First-principles data

## Cs2Pb2ClBr5 [#42]
rev-vdW-DF2 results
theoretical minimum direct energy gap: 1.772 eV

## HfTiGe2 [#11]
PET-MAD-S 1.6 (machine-learned potential) results
heat of formation: -0.64 eV/atom

## cubic BaTiO3 [Pm-3m], started as Pmmm
rigid-ion Morse (force field) results
bulk modulus K: 163 GPa
observed: bulk modulus 200 GPa (cubic perovskite)

## WMoSe2Te2 [P-6m2]
optB88-vdW results
atomic volume: 24.0 Å^3/atom

## Ba2SrTi3O9 [#65], P = 20 GPa
DFT-PBEsol results
longest Ti–neighbour distance in the first coordination sphere: 1.936 Å
(V − V0)/V0: -8.601 %

## LuSi2TaO8 [#82], (001) biaxial strain, ε = -1.2%
DFT-PBE results
perpendicular strain ε⊥ along the (001) normal: 1.136 %

## beta-cristobalite-type GeO2 [#122]
DFT (r2SCAN) results
heat of formation: -1.74 eV/atom
observed: GeO2 (phase not stated): formation enthalpy -538 kJ/mol (298 K)

## NaCl-type SnAs, P = 2 GPa
DFT (r2SCAN) results
atomic volume: 23.1 Å^3/atom